Calculated properties

## Q³ α-cristobalite SiO2(101) surface (4.9 SiOH nm⁻²), band of the Si-O stretch of OH bonded to Si (mixed with the bend of OH bonded to Si; motion of the slab's own bonds; the lower in wavenumber of 2 such; 2 modes per cell) at the reacting site after the step Hf-O-H* + HfCl4 → Hf-O-HfCl3* + HCl (earlier: HfCl4 binds at O-H and loses Cl as HCl, then H2O replaces the grafted group's Cl with OH, releasing HCl (three times)), cell area 1.6 nm²
r2SCAN+rVV10 results
remark: not checked against measurements; the product may have lower forms
surface-normal component of the infrared intensity per cell: 33 km/mol